PET-OMAD-S (machine-learned potential) predicts that the (010) facet of monoclinic ordered Cd0.5Hg0.5S0.25Te0.75 (Cm) (film thickness 6.7 Å) has a surface formation energy of 0.22 J m⁻².
MACE-MPA-0 (machine-learned potential) predicts that the (101) facet of tetragonal Sc3Co2Zn (P4/mmm) (film thickness 8.9 Å) has a surface formation energy of 1.74 J m⁻².
TM gives the (110) surface of ScHfIr2 (P4/mmm) (8.8 Å film) (remark: doubtful: it includes the strain energy of another functional's geometry) a surface formation energy of 2.25 J m⁻².
vdW-DF2 gives the (101) facet of tetragonal Sr2PdGa10 (I4/mmm) (film thickness 4.3 Å) (remark: doubtful: it includes the strain energy of another functional's geometry) a surface formation energy of 0.57 J m⁻².
DFT (LDA) predicts that the (101) facet of tetragonal ScCuOS (P4/nmm) (film thickness 13.2 Å) has a surface formation energy of 0.74 J m⁻².
DFT-PBEsol predicts that the (100) surface of Zr3Nb2N5 (C2/m) (4.6 Å film) has a surface formation energy of 2.81 J m⁻².
DFT (LDA) predicts that the (11-20) facet of trigonal RbGaSbH (P3m1) (film thickness 4.4 Å) (remark: doubtful: it includes the strain energy of another functional's geometry) has a surface formation energy of 0.51 J m⁻².
r2SCAN+D3(BJ) gives the (100) surface of Sr2CuGe2O7 (P-421m) (12.4 Å film) a surface formation energy of 1.25 J m⁻².